DFT results

Within LAK with a full core hole on r²SCAN geometries, an O atom (neighbours Zn at 1.94 Å (which has 5 O), Zn at 2.01 Å (4 O), In at 2.21 Å (6 O), In at 2.21 Å (5 O); 3.73 Å from the defect) at an O vacancy (charge 0; the missing O was bonded to 1 Ga and 3 Zn; nearest metals Ga at 1.6 Å, Zn at 1.7 Å, Zn at 1.9 Å, Zn at 2.4 Å and Zn at 3.4 Å) in amorphous oxide with a metal composition of In:Ga:Zn = 2:1:3 (remark: such values missed their lab check; a learned potential made the glass) is found to have a ΔE_onset (O K-edge XAS, relative to the same atom without the defect) of -0.48 eV and an O K-edge absorption centroid shift relative to the same atom without the defect of 0.09 eV.